When the acid dissociation [Cr(NO₃)(H₂O)₅]²⁺ ⇌ [Cr(NO₃)(OH)(H₂O)₄]⁺ + H⁺ in water (ligand, in any protonation state: nitrate) is calculated with LC-ωPBE-D3(BJ)/SMD//B3LYP-D4 with no outer waters and a literature proton hydration energy (remark: the same calculation in ωB97M-V/SMD missed its lab check; the method's mean absolute error on like measurements is 4.1 log units; a structure keeps a stray imaginary mode), the ionisation constant pKa at 25 °C is -0.8.
We ran PBE0-D3(BJ)/SMD//B3LYP-D4 with 12 explicit outer waters on the loss of H⁺ and H₂O from [Sc(NH₂OH)(H₂O)₆]³⁺ in aqueous solution, giving [Sc(NH₂O)(H₂O)₅]²⁺ (ligand, in any protonation state: hydroxylamine) (remark: the same calculation in ωB97M-V/SMD missed its lab check; the method's mean absolute error on like measurements is 2.2 log units; a structure keeps a stray imaginary mode) and found that its ionisation constant pKa at 25 °C is 1.0.
We ran PBE0-D3(BJ)/SMD//B3LYP-D4 with no outer waters and a literature proton hydration energy on the acid dissociation [Mg(C₆H₄O₂)(H₂O)₄] ⇌ [Mg(C₆H₄O₂)(OH)(H₂O)₂]⁻ + H₂O + H⁺ in aqueous solution (ligand, in any protonation state: catecholate) (remark: the same calculation in ωB97M-V/SMD missed its lab check; the method's mean absolute error on like measurements is 4.1 log units) and found that its ionisation constant pKa at 25 °C is 15.5.
When the equilibrium [Y(C₆H₅O₂)(H₂O)₆]²⁺ + H₂O ⇌ [Y(C₆H₄O₂)(H₂O)₇]⁺ + H⁺ in aqueous solution (ligand, in any protonation state: catecholate) is calculated with ωB97M-V/C-PCM//B3LYP-D4 with no outer waters and a literature proton hydration energy (remark: the same calculation in ωB97M-V/SMD missed its lab check), the ionisation constant pKa at 25 °C is 2.1.
When the acid dissociation [Pt(NH₂OH)(H₂O)₃]²⁺ ⇌ [Pt(NH₂OH)(OH)(H₂O)₂]⁺ + H⁺ in water (ligand, in any protonation state: hydroxylamine) is calculated with ωB97M-V/SMD//B3LYP-D4 with 12 explicit outer waters plus a DLPNO-CCSD(T) correction found without them (remark: the same calculation in ωB97M-V/SMD missed its lab check; the method's mean absolute error on like measurements is 1.9 log units), the ionisation constant pKa at 25 °C is -0.4.
When the aqueous equilibrium [Ru(C2H8N2)(H2O)4]²⁺ ⇌ [Ru(C2H8N2)(OH)(H2O)3]⁺ + H⁺ (ligand, in any protonation state: ethylenediamine) is calculated with DLPNO-CCSD(T)/CBS//B3LYP-D4 plus ωB97M-V/SMD solvation with no outer waters and a literature proton hydration energy (remark: the same calculation in ωB97M-V/SMD missed its lab check; the method's mean absolute error on like measurements is 4.4 log units), the ionisation constant pKa at 25 °C is 11.8.
We ran ωB97M-V/SMD//B3LYP-D4 with no outer waters and a literature proton hydration energy on [Ru(C₂H₈N₂)₂(H₂O)₂]3+ = [Ru(C₂H₈N₂)₂(OH)(H₂O)]2+ + H+ (aqueous) (ligand, in any protonation state: ethylenediamine) (remark: this method missed its lab check; the method's mean absolute error on like measurements is 4.1 log units) and found that its ionisation constant pKa at 25 °C is -2.4 and its standard Gibbs energy of reaction (Δ_rG°) at 25 °C is -13.8 kJ/mol.
When the loss of H⁺ and H₂O from [Au(C₂H₅NO₂)(OH)(H₂O)₂]²⁺ to give [Au(C₂H₄NO₂)(OH)(H₂O)]⁺ in aqueous solution (ligand, in any protonation state: glycinate) is calculated with r²SCAN-D4/SMD//B3LYP-D4 with no outer waters and a literature proton hydration energy (remark: the same calculation in ωB97M-V/SMD missed its lab check; the method's mean absolute error on like measurements is 4.0 log units), the ionisation constant pKa at 25 °C is -11.3.
When the acid dissociation [Sc(H₂PO₄)(H₂O)₅]²⁺ ⇌ [Sc(HPO₄)(H₂O)₅]⁺ + H⁺ in water (ligand, in any protonation state: phosphate) is calculated with PBE0-D3(BJ)/SMD//B3LYP-D4 with no outer waters and a literature proton hydration energy (remark: the same calculation in ωB97M-V/SMD missed its lab check; the method's mean absolute error on like measurements is 4.1 log units), the ionisation constant pKa at 25 °C is 2.7.
We ran ωB97M-V/SMD//B3LYP-D4 with 12 explicit outer waters on the ionization equilibrium [Cr(C₂H₆O₇P₂)(H₂O)₄]⁺ ⇌ H⁺ + [Cr(C₂H₅O₇P₂)(H₂O)₄] in aqueous media (ligand, in any protonation state: 1-hydroxyethane-1,1-diphosphonate) (remark: this method missed its lab check; the method's mean absolute error on like measurements is 1.6 log units) and found that its ionisation constant pKa at 25 °C is 4.5 and its standard Gibbs energy of reaction (Δ_rG°) at 25 °C is 25.9 kJ/mol.
When [Sc(C₂H₅O₇P₂)(H₂O)₄] = [Sc(C₂H₅O₇P₂)(OH)(H₂O)₃]⁻ + H⁺ in aqueous solution (ligand, in any protonation state: 1-hydroxyethane-1,1-diphosphonate) is calculated with ωB97M-V/SMD//B3LYP-D4 with 12 explicit outer waters (remark: this method missed its lab check; the method's mean absolute error on like measurements is 1.6 log units), the ionisation constant pKa at 25 °C is 2.7 and the standard Gibbs energy of reaction (Δ_rG°) at 25 °C is 15.6 kJ/mol.
We ran r²SCAN-D4/SMD//B3LYP-D4 with no outer waters and a literature proton hydration energy on the formation of neutral [ScCl₂(OH)(H₂O)₃] plus H₂O and H⁺ from the [ScCl₂(H₂O)₅]⁺ cation in water (remark: the same calculation in ωB97M-V/SMD missed its lab check; the method's mean absolute error on like measurements is 4.0 log units) and found that its ionisation constant pKa at 25 °C is 0.2.
When the acid dissociation [Sc(NO₃)(H₂O)₅]²⁺ ⇌ [Sc(NO₃)(OH)(H₂O)₄]⁺ + H⁺ in water (ligand, in any protonation state: nitrate) is calculated with ωB97M-V/SMD//B3LYP-D4 with 12 explicit outer waters plus a DLPNO-CCSD(T) correction found without them (remark: the same calculation in ωB97M-V/SMD missed its lab check; the method's mean absolute error on like measurements is 1.9 log units; a species may have a lower form), the ionisation constant pKa at 25 °C is 6.2.
When the aqueous equilibrium [Cu(C10H12N2O8)]²⁻ + H2O ⇌ [Cu(C10H12N2O8)(OH)]³⁻ + H⁺ (ligand, in any protonation state: ethylenediaminetetraacetate) is calculated with r²SCAN-D4/SMD//B3LYP-D4 with no outer waters and a literature proton hydration energy (remark: the same calculation in ωB97M-V/SMD missed its lab check; the method's mean absolute error on like measurements is 4.0 log units), the ionisation constant pKa at 25 °C is 18.9.
When the aqueous equilibrium [Sn(C2H4NO2)(OH)3(H2O)] ⇌ [Sn(C2H4NO2)(OH)4]⁻ + H⁺ (ligand, in any protonation state: glycinate) is calculated with r²SCAN-D4/SMD//B3LYP-D4 with 12 explicit outer waters (remark: the same calculation in ωB97M-V/SMD missed its lab check; the method's mean absolute error on like measurements is 2.6 log units), the ionisation constant pKa at 25 °C is 3.4.
When [TaO(C₂H₄NO₂)₂(OH)(H₂O)] = [TaO(C₂H₄NO₂)₂(OH)₂]⁻ + H⁺ in aqueous solution (ligand, in any protonation state: glycinate) is calculated with r²SCAN-D4/SMD//B3LYP-D4 with no outer waters and a literature proton hydration energy (remark: the same calculation in ωB97M-V/SMD missed its lab check; the method's mean absolute error on like measurements is 4.0 log units), the ionisation constant pKa at 25 °C is 8.5.
We ran ωB97M-V/C-PCM//B3LYP-D4 with no outer waters and a literature proton hydration energy on [Mn(C₂H₆O₇P₂)(H₂O)₄] = [Mn(C₂H₅O₇P₂)(H₂O)₄]⁻ + H⁺ in aqueous solution (ligand, in any protonation state: 1-hydroxyethane-1,1-diphosphonate) (remark: the same calculation in ωB97M-V/SMD missed its lab check) and found that its ionisation constant pKa at 25 °C is 8.8.
We ran DLPNO-CCSD(T)/CBS//B3LYP-D4 plus ωB97M-V/SMD solvation with no outer waters and a literature proton hydration energy on the solution-phase equilibrium [Hg(C₃H₄N₂)(H₂O)₅]²⁺ ⇌ [Hg(C₃H₄N₂)(OH)(H₂O)]⁺ + H⁺ + 3 H₂O (solvent: water) (ligand, in any protonation state: pyrazole) (remark: the same calculation in ωB97M-V/SMD missed its lab check; the method's mean absolute error on like measurements is 4.4 log units) and found that its ionisation constant pKa at 25 °C is -7.5.
We ran PBE0-D3(BJ)/SMD//B3LYP-D4 with no outer waters and a literature proton hydration energy on the acid dissociation [Zr(C₆H₆O₇)(H₂O)₅]²⁺ ⇌ [Zr(C₆H₅O₇)(H₂O)₅]⁺ + H⁺ in water (ligand, in any protonation state: citrate) (remark: the same calculation in ωB97M-V/SMD missed its lab check; the method's mean absolute error on like measurements is 4.1 log units) and found that its ionisation constant pKa at 25 °C is -2.1.
We ran LC-ωPBE-D3(BJ)/SMD//B3LYP-D4 with no outer waters and a literature proton hydration energy on the aqueous equilibrium [WOCl(OH)2(H2O)2] ⇌ [WOCl(OH)3(H2O)]⁻ + H⁺ (remark: the same calculation in ωB97M-V/SMD missed its lab check; the method's mean absolute error on like measurements is 4.1 log units) and found that its ionisation constant pKa at 25 °C is 3.5.
We ran r²SCAN-D4/SMD//B3LYP-D4 with no outer waters and a literature proton hydration energy on the ionization equilibrium [Mg(H₃SiO₄)(H₂O)₅]⁺ ⇌ H⁺ + [Mg(H₃SiO₄)(OH)(H₂O)₄] in aqueous media (ligand, in any protonation state: silicate) (remark: the same calculation in ωB97M-V/SMD missed its lab check; the method's mean absolute error on like measurements is 4.0 log units) and found that its ionisation constant pKa at 25 °C is 12.2.
We ran ωB97M-V/C-PCM//B3LYP-D4 with no outer waters and a literature proton hydration energy on [V(NH₃)(H₂O)₅]3+ = [V(NH₃)(OH)(H₂O)₄]2+ + H+ (aqueous) (remark: the same calculation in ωB97M-V/SMD missed its lab check) and found that its ionisation constant pKa at 25 °C is -13.5.
When the aqueous equilibrium [Mn(C6H4O2)(H2O)4] ⇌ [Mn(C6H4O2)(OH)(H2O)2]⁻ + H2O + H⁺ (ligand, in any protonation state: catecholate) is calculated with r²SCAN-D4/SMD//B3LYP-D4 with no outer waters and a literature proton hydration energy (remark: the same calculation in ωB97M-V/SMD missed its lab check; the method's mean absolute error on like measurements is 4.0 log units), the ionisation constant pKa at 25 °C is 12.6.
When the ionization equilibrium [Ce(C₂H₆O₇P₂)(H₂O)₆]⁺ ⇌ H⁺ + [Ce(C₂H₅O₇P₂)(H₂O)₆] in aqueous media (ligand, in any protonation state: 1-hydroxyethane-1,1-diphosphonate) is calculated with PBE0-D3(BJ)/SMD//B3LYP-D4 with no outer waters and a literature proton hydration energy (remark: the same calculation in ωB97M-V/SMD missed its lab check; the method's mean absolute error on like measurements is 4.1 log units), the ionisation constant pKa at 25 °C is 3.6.
When the aqueous equilibrium [Ba(C3H3O4)(H2O)8]⁺ ⇌ [Ba(C3H2O4)(H2O)6] + 2 H2O + H⁺ (ligand, in any protonation state: malonate) is calculated with PBE0-D3(BJ)/SMD//B3LYP-D4 with 12 explicit outer waters (remark: the same calculation in ωB97M-V/SMD missed its lab check; the method's mean absolute error on like measurements is 2.2 log units), the ionisation constant pKa at 25 °C is 4.6.
We ran PBE0-D3(BJ)/SMD//B3LYP-D4 with no outer waters and a literature proton hydration energy on the ionization equilibrium [Pb(C₆H₅O₂)(H₂O)₂]⁺ ⇌ H⁺ + [Pb(C₆H₄O₂)(H₂O)₂] in aqueous media (ligand, in any protonation state: catecholate) (remark: the same calculation in ωB97M-V/SMD missed its lab check; the method's mean absolute error on like measurements is 4.1 log units) and found that its ionisation constant pKa at 25 °C is 4.9.
When the loss of H⁺ and H₂O from [La(C₆H₅O₂)(H₂O)₈]²⁺ to give [La(C₆H₄O₂)(H₂O)₇]⁺ in aqueous solution (ligand, in any protonation state: catecholate) is calculated with r²SCAN-D4/SMD//B3LYP-D4 with no outer waters and a literature proton hydration energy (remark: the same calculation in ωB97M-V/SMD missed its lab check; the method's mean absolute error on like measurements is 4.0 log units), the ionisation constant pKa at 25 °C is 5.4.
We ran r²SCAN-D4/SMD//B3LYP-D4 with no outer waters and a literature proton hydration energy on [Ce(C₃H₃O₄)(H₂O)₇]3+ = [Ce(C₃H₃O₄)(OH)(H₂O)₆]2+ + H+ (aqueous) (ligand, in any protonation state: malonate) (remark: the same calculation in ωB97M-V/SMD missed its lab check; the method's mean absolute error on like measurements is 4.0 log units) and found that its ionisation constant pKa at 25 °C is -5.6.
When [ScF₃(H₂O)₃] = [ScF₃(OH)(H₂O)₂]⁻ + H⁺ in aqueous solution is calculated with PBE0-D3(BJ)/SMD//B3LYP-D4 with no outer waters and a literature proton hydration energy (remark: the same calculation in ωB97M-V/SMD missed its lab check; the method's mean absolute error on like measurements is 4.1 log units), the ionisation constant pKa at 25 °C is 11.6.
We ran PBE0-D3(BJ)/SMD//B3LYP-D4 with 12 explicit outer waters on the aqueous equilibrium [Cr(C2H3O2)(H2O)5]²⁺ ⇌ [Cr(C2H3O2)(OH)(H2O)4]⁺ + H⁺ (ligand, in any protonation state: acetate) (remark: the same calculation in ωB97M-V/SMD missed its lab check; the method's mean absolute error on like measurements is 2.2 log units) and found that its ionisation constant pKa at 25 °C is 2.2.
We ran ωB97M-V/SMD//B3LYP-D4 with 12 explicit outer waters on the aqueous equilibrium [Sn(C6H6O7)(H2O)2] ⇌ [Sn(C6H5O7)(H2O)]⁻ + H2O + H⁺ (ligand, in any protonation state: citrate) (remark: this method missed its lab check; the method's mean absolute error on like measurements is 1.6 log units) and found that its ionisation constant pKa at 25 °C is 2.8 and its standard Gibbs energy of reaction (Δ_rG°) at 25 °C is 16.2 kJ/mol.
We ran r²SCAN-D4/SMD//B3LYP-D4 with no outer waters and a literature proton hydration energy on the aqueous equilibrium [Ag(C2H7NO)(H2O)]⁺ ⇌ [Ag(C2H7NO)(OH)] + H⁺ (ligand, in any protonation state: ethanolamine) (remark: the same calculation in ωB97M-V/SMD missed its lab check; the method's mean absolute error on like measurements is 4.0 log units) and found that its ionisation constant pKa at 25 °C is 9.7.